First-principles data

HSE06 with r2SCAN's spin-orbit shift predicts that ZrSe2 on MoSe2 has a theoretical band gap E<sub>g</sub> of MoSe<sub>2</sub> of 1.795 eV and a theoretical band gap E<sub>g</sub> of ZrSe<sub>2</sub> of 1.075 eV.
r2SCAN with hybrid band edges gives a-Sc<sub>0.9</sub>B<sub>0.1</sub>O<sub>1.5</sub> on a 4H-SiC substrate (remark: a learned potential made the glass; this method failed a lab check: barrier for electrons) a conduction band offset (CBO, Sc<sub>0.9</sub>B<sub>0.1</sub>O<sub>1.5</sub> relative to 4H-SiC) of 0.613 eV.